Simulation summary

Compound & Symmetry & System & Theory & Remark & Result & measured \\
\hline
BaMgInGa2 & F222, no. 22 & - & r2SCAN meta-GGA & - & crystal density 5.442 g/cm3; mean nearest-neighbour distance 2.867 angstrom; a 6.562 angstrom; lattice parameter b 11.69 angstrom; c-axis length 19.85 angstrom; average distance from the In site to its 4 nearest neighbors 2.860 angstrom & - \\
1T-TiSeS & - & - & r²SCAN+rVV10 & - & crystal density 4.243 g/cm3; mean nearest-neighbour distance 2.462 angstrom; a 3.476 angstrom; c-axis length 5.942 angstrom; average distance from the Ti site to its 6 nearest neighbors 2.487 angstrom & - \\
NiSeTe & P213, no. 198 & - & r2SCAN meta-GGA & - & crystal density 7.542 g/cm3; mean nearest-neighbour distance 2.536 angstrom; a 6.159 angstrom; average distance from the Te site to its 4 nearest neighbors 2.624 angstrom & NiSeTe (kitkaite, hexagonal, P-3m1): density 7.19 g/cm³ \\
Mn2Ag2AsS6 & C2/m, no. 12 & spins alternating (100) planes & DFT (PBEsol) & - & crystal density 4.636 g/cm3; mean nearest-neighbour distance 2.302 angstrom & - \\
NaAuTe2 & C2/m & - & DFT (PBEsol) & - & crystal density 6.311 g/cm3; mean nearest-neighbour distance 2.815 angstrom; a 10.29 angstrom; lattice parameter b 4.088 angstrom; c-axis length 6.822 angstrom; interaxial angle β in the conventional cell 119.4 deg & - \\
YAuO3 & R-3c, no. 167 & - & r2SCAN meta-GGA & - & crystal density 8.566 g/cm3; mean nearest-neighbour distance 2.156 angstrom; a 5.891 angstrom; c-axis length 12.92 angstrom; average distance from the Au site to its 6 nearest neighbors 2.142 angstrom & - \\
La2Sn2O7 & Fd-3m, no. 227 & +3% uniaxial strain along [110] & HSE06 hybrid DFT & - & crystal density 6.707 g/cm3; mean nearest-neighbour distance 2.143 angstrom; shortest Sn–X distance (X in the first shell) 2.064 angstrom; longest center-to-vertex distance in the Sn coordination polyhedron 2.126 angstrom; average transverse strain -0.828 % & - \\
Nb5CuAl4 & P4/mmm, no. 123 & - & r2SCAN meta-GGA & - & crystal density 6.490 g/cm3; mean nearest-neighbour distance 2.794 angstrom; a 2.809 angstrom; c-axis length 20.62 angstrom; average distance from the Nb site to its 12 nearest neighbors 2.846 angstrom & - \\
Bi4As2O3 & P-3m1, no. 164 & - & r²SCAN+D3(BJ) & - & crystal density 9.371 g/cm3; mean nearest-neighbour distance 2.543 angstrom; a 3.859 angstrom; c-axis length 14.20 angstrom; O-site bond distance averaged over the first neighbor shell 2.492 angstrom & - \\
NbSn2S5Se & P3m1, no. 156 & - & rev-vdW-DF2 & - & crystal density 4.762 g/cm3; mean nearest-neighbour distance 2.567 angstrom; a 3.600 angstrom; c-axis length 17.70 angstrom; average distance from the Nb site to its 6 nearest neighbors 2.580 angstrom & - \\
Rb2MnI4 & I4/mmm & - & DFT (PBEsol) & not the ground state & crystal density 4.207 g/cm3; mean nearest-neighbour distance 3.068 angstrom; a 5.685 angstrom; c-axis length 17.92 angstrom; I-site bond distance averaged over the first neighbor shell 2.845 angstrom & - \\
Ta6InBi & Pm-3, no. 200 & - & r2SCAN meta-GGA & - & crystal density 15.43 g/cm3; mean nearest-neighbour distance 2.736 angstrom; a 5.333 angstrom; average distance from the Ta site to its 14 nearest neighbors 3.099 angstrom & - \\
IrSeF & P3m1 & - & HSE06+D3 & - & crystal density 9.422 g/cm3; mean nearest-neighbour distance 2.317 angstrom; a 3.462 angstrom; c-axis length 4.926 angstrom; average distance from the Se site to its 3 nearest neighbors 2.358 angstrom & - \\
YInOSe2 & P4/nmm, no. 129 & - & DFT (PBEsol) & - & crystal density 6.048 g/cm3; mean nearest-neighbour distance 2.454 angstrom; a 3.934 angstrom; c-axis length 13.40 angstrom; average distance from the Y site to its 4 nearest neighbors 2.248 angstrom & - \\
Mg6S5Se & C222, no. 21 & - & r2SCAN meta-GGA & - & crystal density 2.292 g/cm3; mean nearest-neighbour distance 2.463 angstrom; a 5.712 angstrom; lattice parameter b 17.11 angstrom; c-axis length 5.710 angstrom; average distance from the Mg site to its 4 nearest neighbors 2.472 angstrom & - \\
CsPbI3 & P4/mbm & - & r2SCAN meta-GGA & - & crystal density 4.835 g/cm3; mean nearest-neighbour distance 3.357 angstrom; a 8.751 angstrom; c-axis length 6.465 angstrom; minimum Pb–neighbor distance d_min 3.197 angstrom & a = 8.827, c = 6.299 Å (β, tetragonal perovskite, high-temperature phase) \\
InNiF3 & Pm-3m, no. 221 & - & HSE06 hybrid DFT & - & crystal density 5.517 g/cm3; mean nearest-neighbour distance 2.225 angstrom; a 4.109 angstrom; average distance from the In site to its 12 nearest neighbors 2.905 angstrom & - \\
LiMgPt3Si & R3m, no. 160 & - & r2SCAN meta-GGA & - & crystal density 11.38 g/cm3; mean nearest-neighbour distance 2.532 angstrom; a 5.412 angstrom; c-axis length 11.12 angstrom; average distance from the Li site to its 16 nearest neighbors 3.041 angstrom & - \\
AgTaNbSb3 & I212121, no. 24 & - & r2SCAN meta-GGA & - & crystal density 9.880 g/cm3; mean nearest-neighbour distance 2.850 angstrom; a 5.469 angstrom; lattice parameter b 5.469 angstrom; c-axis length 16.79 angstrom; average distance from the Ag site to its 8 nearest neighbors 2.843 angstrom & - \\
Sr2HfNbSe6 & P4/mmm, no. 123 & - & r2SCAN meta-GGA & - & crystal density 5.653 g/cm3; mean nearest-neighbour distance 2.771 angstrom; a 5.128 angstrom; c-axis length 10.28 angstrom; average distance from the Se site to its 2 nearest neighbors 2.566 angstrom & - \\
MgHg3Se4 & R3m, no. 160 & - & r2SCAN meta-GGA & - & crystal density 6.792 g/cm3; mean nearest-neighbour distance 2.641 angstrom; a 4.343 angstrom; c-axis length 42.30 angstrom; average distance from the Se site to its 4 nearest neighbors 2.655 angstrom & - \\
C4Cl3CoO4Si & R3, no. 146 & - & HSE06+D3 & - & crystal density 1.952 g/cm3; mean nearest-neighbour distance 1.469 angstrom; a 10.02 angstrom; c-axis length 8.972 angstrom; average distance from the Si site to its 4 nearest neighbors 2.105 angstrom & - \\
AgCu2Al3 & P-3m1, no. 164 & - & r2SCAN meta-GGA & - & crystal density 6.205 g/cm3; mean nearest-neighbour distance 2.585 angstrom; a 4.298 angstrom; c-axis length 5.285 angstrom; average distance from the Ag site to its 8 nearest neighbors 2.671 angstrom & - \\
Gd2Ni8GaGe & Immm, no. 71 & - & DFT (PBEsol) & - & crystal density 9.393 g/cm3; mean nearest-neighbour distance 2.473 angstrom; a 4.970 angstrom; lattice parameter b 7.932 angstrom; c-axis length 8.309 angstrom; average distance from the Ga site to its 8 nearest neighbors 2.429 angstrom & - \\